With DFT (PBEsol), we obtain for the Σ3 (55-1)/(117)[1-10] asymmetric tilt grain boundary in diamond-cubic Si (remark: from thin grains and few k-points, so it can be tenths of an eV off; may depend on the cell's size) a topmost occupied level with respect to the bulk VBM of 0.08 eV and a lowest unoccupied level relative to the bulk conduction band minimum of -0.09 eV.